DFT results

Q: What does r2SCAN+rVV10 give for SrTiO3 (perovskite, 8 f.u. cell, 6 Ba in place of Sr, 6 Hf in place of Ti) (single SQS, zero stress, space group Cm, pseudocubic a ≤ b ≤ c) (remark: not checked against measurements; the cell is polar, so this may be a frozen ferroelectric's response; omits the quantum motion that keeps real SrTiO3 non-polar; includes local shifts around the defects)?
A: The polarization P from ionic displacements and formal charges is 7.6 μC/cm².

Q: What does DFT-LDA give for rutile TiO2 with 1 Ti replaced by Dy and 1 by Ta in a supercell of 16 formula units (minimum-energy configuration among those examined, no residual stress, sp. gr. Cm, rutile parent-cell axes (a ≤ b)) (remark: not checked against measurements; the rutile cell can't hold a distortion that may lower it; functionals disagree on how polar it is; the cell is polar, so this may be a frozen ferroelectric's response; undoped rutile TiO2 comes out much too soft; includes local shifts around the defects)?
A: The polarization P from ionic displacements and formal charges is 4.7 μC/cm².